{"formula": "Si(100)-(2×1) slab fully H-capped at the dimers, one H per dimer atom", "case": "etch step (*Si)2(*SiH)SiH + HBr(g) → (*Si)2(*SiH)SiBr + H2(g) (HBr replacing H), periodic surface cell, 1.18 nm² in area", "xc": "r²SCAN+rVV10", "interatomic Si-Br distance in the activated complex (bond made by the reaction) [Å]": 2.92, "H-H distance at the transition state (a bond that the reaction forms) [Å]": 0.86, "r(Br-H) at the TS, bond broken [Å]": 1.97, "r(Si-H) at the TS, bond broken [Å]": 1.77, "lower bound on the imaginary-mode wavenumber of the transition state [cm-1]": 608}